Calculated properties

Mo$_{3}$NbTa$_{2}$ (#139), -2.25% biaxial strain in the (001) plane
functional: LDA (VWN)
DOS near E$_{F}$ (about ±0.4 eV): 0.692 states/eV per atom